{"compound": "amorphous InGaZnO4 with 6.9 OH per nm²", "system": "N atom (in a molecule with no bond to the surface; bonded to 2 C and Si; accepting an H bond from O) of intact adsorbed SiH3(NiPr2), coverage 0.86 per nm²", "method": "PBEsol ΔSCF on r2SCAN+rVV10 geometries", "remark": "its lab check passed, but had no case like this; one small patch, and a learned potential made the glass; the surface is metastable, as it has a lower form", "core-level N 1s binding energy (from the vacuum level of the adsorbate-free surface, calibrated to one measured line) [eV]": 403.45}
{"compound": "the first transition state in the aqueous cleavage of the Si-O bond of Si(OH)3-OAl(OH)3⁻ (a cluster model of a silicate of Al) by H3PO4", "system": "3 further explicit waters, etchant at 1 mol/L, associative path; at this point: Si-O forms", "method": "B3LYP-D4/C-PCM", "magnitude of the imaginary frequency [cm-1]": 151}
{"compound": "ZB GaAs", "system": "arsenic–carbon complex (AsGa–CAs), charge state -1", "method": "DFT-r2SCAN", "Bader charge of As (one atom 1.0 Å from the defect's centre) [e]": 0.45, "Bader charge of Ga (one atom 2.5 Å from the defect's centre) [e]": 0.81, "Bader charge of Ga (mean over 2 atoms 2.6 Å from the defect's centre) [e]": 0.81, "Bader charge of As (one atom 3.2 Å from the defect's centre) [e]": -0.55, "Bader charge of As (mean over 2 atoms 3.4 Å from the defect's centre) [e]": -0.57, "Bader charge of As (mean over 5 atoms 4.0 Å from the defect's centre) [e]": -0.68}
{"compound": "H2 on the Si-terminated (10-12) surface of TaSi2 precovered with 15.7 H/nm²", "system": "surface cell area 1.53 nm²", "method": "optB88-vdW//rev-vdW-DF2", "remark": "the same calculation in rev-vdW-DF2 missed its lab check on clean surfaces; the surface itself rearranges; the layer rearranges into a lower form than its reference; the search may have missed a lower arrangement of the layer", "adsorption energy (negative if bound) [eV]": -0.08, "change in adsorption energy from the clean surface (positive if weaker) [eV]": -0.01}
{"compound": "gaseous YF", "system": "name: yttrium monofluoride", "method": "G0W0@ωB97X-D3(BJ)//ωB97X-D3(BJ)", "remark": "not checked against measurements", "binding energy of occupied level 1 (counted from the highest, with levels of like energy grouped) [eV]": 6.5, "binding energy of occupied level 2 (counted from the highest, with levels of like energy grouped) [eV]": 14.5, "binding energy of occupied level 3 (counted from the highest, with levels of like energy grouped) [eV]": 32.5, "binding energy of occupied level 4 (counted from the highest, with levels of like energy grouped) [eV]": 34.5, "binding energy of occupied level 5 (counted from the highest, with levels of like energy grouped) [eV]": 36.8}
{"compound": "cubic RuTi", "space_group": "Pm-3m", "system": "vacancy-assisted tantalum migration, substitutional on the Ti site, paired with V_Ti", "method": "PBEsol on r2SCAN geometries", "remark": "not checked against measurements", "solute-vacancy binding energy (positive if they attract) [eV]": 0.16}
{"compound": "Hf0.75Zr0.25O2:Sc (Pca2₁, 12.5% cation-site substitution, 3.12% of O sites vacant for charge balance)", "system": "relaxed lattice parameters and positions (zero stress), one Hf21Zr7Sc4O62 SQS, no configurational averaging", "method": "r2SCAN+rVV10", "remark": "not checked against measurements", "mean optical permittivity": 4.73}
{"compound": "cubic Y2O3", "space_group": "Ia-3", "system": "Si on Y's site next to Si on Y's site, in its lowest form at each charge", "method": "DFT-r2SCAN", "remark": "not checked against measurements", "lowest principal value of the elastic dipole (positive if it expands the crystal) (charge +2, Fermi level at the valence band top) [eV]": -31.5, "middle principal value of the elastic dipole (positive if it expands the crystal) (charge +2, Fermi level at the valence band top) [eV]": -25.4, "highest principal value of the elastic dipole (positive if it expands the crystal) (charge +2, Fermi level at the valence band top) [eV]": -15.6}
{"compound": "YAl3N4", "space_group": "Cm", "system": "Pd on Al's site, an ordered alloy, on the 2a site with 4 N neighbours at a mean 1.95 Å", "method": "DFT-HSE06", "remark": "less sure for a partly filled d or f shell; the host's gap may be too narrow", "transition level above valence band (-1/-2) [eV]": 2.38, "transition level below conduction band (-1/-2) [eV]": 1.35, "transition level above valence band (-2/-3) [eV]": 3.27, "transition level below conduction band (-2/-3) [eV]": 0.46}
{"compound": "cubic PtAl2", "space_group": "Fm-3m", "system": "vacancy-assisted tin migration, substitutional on the Al site, paired with V_Al", "method": "PBEsol on r2SCAN geometries", "remark": "the same calculation in r2SCAN missed its lab check", "activation energy of diffusion at a fixed vacancy concentration [eV]": 0.78}
{"compound": "an extra Ge atom in amorphous W4N", "system": "relaxed from the largest voids, mean over sites", "method": "PBEsol on r2SCAN geometries", "remark": "the same calculation in r2SCAN missed its lab check; a learned potential made the glass; some hops end in hardly any well; other atoms move most in some hops; single hops understate the barrier to diffusion", "barrier of the easiest single hop [eV]": 2.04, "solution energy at the easiest hop's saddle (against bulk Ge) [eV]": 2.36}
{"compound": "hexagonal NbN", "space_group": "P-6m2", "system": "vacancy-assisted tin migration, substitutional on the N site, paired with V_N", "method": "RPBE on r2SCAN geometries", "remark": "not checked against measurements; an upper bound; activation energies built on it missed their lab check", "migration barrier (within the (001) plane) [eV]": 3.59, "upper bound on the migration barrier (in all three dimensions) [eV]": 4.38, "top of the highest hop in which the guest moves (above the lowest guest-vacancy pair) [eV]": 2.92}
{"compound": "H loss from adsorbed CH3OH to give CH3O* and H* on Ir(111) after preadsorption of 1.9 C5H5 per nm²", "system": "surface cell area 1.61 nm²", "method": "optB88-vdW//rev-vdW-DF2", "remark": "not checked against measurements; the layer has a lower arrangement that the search missed", "reaction energy (each species adsorbed separately) [eV]": -0.03}
{"compound": "clean Ta(110) surface", "system": "surface Ta atom (bonded to 10 Ta, and to Br of the adsorbate; level with the adsorbate-free surface's top heavy atom; one of 3 alike) beside reacted HBr (split into Br (on Ta) and H (on Ta)), areal coverage of 0.81 per square nanometer", "method": "r2SCAN+rVV10", "remark": "other products may be lower", "shortest bond length Ta-Ta [Å]": 2.77, "longest bond length Ta-Ta [Å]": 3.53, "bond length Ta-Br (to the adsorbate) [Å]": 2.65}
{"compound": "m-HfO2", "system": "calcium–nitrogen complex (CaHf–NO), charge +1, spin 1, on the O site with 3 Hf at a mean 2.08 Å, about C1 symmetry, nucleus: O with 1 N at 1.26 Å, 2 Hf at 2.30 to 2.36 Å and 1 Ca at 2.43 Å, 1.26 Å from the atom with the most spin", "method": "DFT-HSE06", "principal ¹⁷O hyperfine value (smallest in size) [MHz]": 20.6, "principal ¹⁷O hyperfine value (middle in size) [MHz]": -28.1, "principal ¹⁷O hyperfine value (largest in size) [MHz]": -54.3, "core-polarization part of the isotropic ¹⁷O hyperfine coupling [MHz]": 32.8}
{"compound": "ZnS (wurtzite), Cd content 41.7% of cation sites", "system": "zero external stress, random alloy modelled by one Zn28Cd20S48 SQS, no domain walls", "method": "DFT-PBEsol", "remark": "not checked against measurements", "piezoelectric constant e33 [C/m²]": 0.29, "piezoelectric constant e31 [C/m²]": -0.20, "piezoelectric constant e15 [C/m²]": -0.14, "piezoelectric constant e31,f of a clamped film [C/m²]": -0.31}
{"compound": "the aqueous reaction Si(OH)2(CH3)(OSiH3) + H2O2 → Si(OH)2(OCH3)(OSiH3) + H2O", "system": "undissociated molecules at 1 mol/L in pure water, no explicit solvent", "method": "ωB97M-V/C-PCM//B3LYP-D4", "remark": "checked against only a few measurements", "Gibbs energy of reaction at 25 °C [kJ/mol]": -328.5}
{"compound": "H⁺ dissociation from aqueous [AsO2(C2H3O2)(OH)]⁻ to form [AsO3(C2H3O2)]²⁻", "system": "ligand, in any protonation state: acetate", "method": "ωB97M-V/SMD//B3LYP-D4 with 12 explicit outer waters plus a DLPNO-CCSD(T) correction found without them", "remark": "the same calculation in ωB97M-V/SMD missed its lab check; the method's mean absolute error on like measurements is 1.9 log units; a species may have a lower form", "pKa at 25 °C": 8.7}
{"compound": "thermal ZrCl4/AlI3/H2 ALD process for ZrAl3 on the Al-terminated (110) face of D0₂₃-type ZrAl3", "system": "doses: 10 Pa for 2 s then 100 Pa for 10 s then 100 Pa for 10 s, with 5 s purges", "method": "a mean-field microkinetic model on rev-vdW-DF2 (worse than guessing on published processes)", "remark": "this model missed its lab check; saturation is unsure, as dense layers rebuild the surface; no growth of ZrAl3, with solid ZrI3 favoured; that may be false, as this functional puts deposition too far uphill", "net Al growth per cycle (100 °C) [atoms/nm²]": -0.020, "net Zr growth per cycle (100 °C) [atoms/nm²]": 0.00}
{"compound": "orthorhombic Si2CN4", "space_group": "Aea2", "system": "interstitial iron (Fe_i)", "method": "DFT-HSE06", "remark": "a lower state may be missing; less sure for a partly filled d or f shell; the carriers may be the host's own; a charge may not be stable; the host's gap may be too narrow; this method missed its lab check", "transition level above valence band (-1/-2) [eV]": 4.62, "transition level below conduction band (-1/-2) [eV]": 1.16}
{"compound": "cubic CoSi2", "space_group": "Fm-3m", "system": "cleavage fracture on a (111) plane decorated with Al_Si substitutional defects, fluorite (C1) structure, 2.05 Al atoms/nm², i.e. 1 per 4 primitive cells of the cleavage plane, no net charge in the cell, fracture between atomic planes separated by 1.53 Å, both surfaces terminated by Si", "method": "PBEsol on rescaled r2SCAN geometries", "remark": "not checked against measurements", "change in the rigid work of separation per Al atom (from the pure crystal's) [eV]": 0.07, "peak traction (in rigid separation, estimated at r2SCAN's peak opening) [GPa]": 28.3, "relative change in the peak traction (from the pure crystal's, estimated at r2SCAN's peak opening) [%]": -2.9}
{"compound": "*CH2CC → *CHCC + *H on NiAl(100) (Al-terminated)", "method": "optB88-vdW//rev-vdW-DF2", "remark": "the same calculation in rev-vdW-DF2 missed its lab check", "activation barrier from the adsorbed reactant [eV]": 1.40}
{"compound": "oxygen vacancy near the a-HfO2/a-SiO2 interface (model 2)", "system": "5.3 Å into the amorphous SiO2 from interface 1, total charge 0, reaction: Si-Si + a free H atom → Si• + H-Si, or a bridge of H", "method": "HISS", "remark": "one path at one site in one model; not checked against measurements", "forward barrier [eV]": 0.13, "reverse barrier [eV]": 1.88, "reaction energy (final less initial state) [eV]": -1.75}
{"compound": "bare anatase TiO2(101)", "system": "surface Ti atom (bonded to 5 O, and to F of the adsorbate; 0.7 Å below the adsorbate-free surface's top heavy atom; one of 2 alike) beside intact adsorbed SiF4, coverage 0.86 per nm²", "method": "r2SCAN ΔSCF on r2SCAN+rVV10 geometries", "remark": "its lab check passed, but had no case like this; its calibration, in a metal, may not carry over; at best metastable, as a reacted form is lower; less sure for a transition metal in a compound", "core-level Ti 2p3/2 binding energy (from the vacuum level of the adsorbate-free surface, calibrated to one measured line) [eV]": 463.44}